Computed values

When Sr5As3F in I4/mcm is calculated with r2SCAN and r2SCAN+rVV10, the electronic permittivity is 7.43, the ionic permittivity is 16.5, the refractive index is 2.73, the birefringence is 0.108, the reflectance below the gap is 0.215 and the electronic polarisability is 41.4 Å³ per formula unit.
When double perovskite Ca2TiSiO6 is calculated with HSE06, the electronic permittivity is 4.25, the refractive index is 2.06, the birefringence is 0.000, the reflectance below the gap is 0.120 and the electronic polarisability is 12.6 Å³ per formula unit.
When barium ruthenium oxide (BaRuO5) in R-3c is calculated with HSE06, the electronic permittivity is 3.88, the refractive index is 1.97, the birefringence is 0.148, the reflectance below the gap is 0.106 and the electronic polarisability is 13.5 Å³ per formula unit.
When calcium aluminum fluoride (Ca2AlF7) in Pnma is calculated with r²SCAN, the electronic permittivity is 2.06, the ionic permittivity is 4.52, the refractive index is 1.44, the birefringence is 0.018, the reflectance below the gap is 0.032 and the electronic polarisability is 7.96 Å³ per formula unit.